Calculated properties

F atom at the [1-100]-axis symmetric tilt grain boundary on the (11-22) plane of hcp Ru, X_Ru substitutional at the GB, distance to GB plane 0.8 Å, one X atom per 0.95 nm² by r²SCAN (remark: this method missed its lab check) → segregation energy from substitutional solution in bulk ruthenium (negative when the solute is bound) -0.98 eV